Computed values

1. In6AlGaN8 (Cm): GFN1-xTB (tight binding) volume 13.3 A^3/atom
2. In2GaAl3P3As3 (Cm), (010) surface, 6.1 Å film: PBEsol+D3(BJ) ionization energy 5.29 eV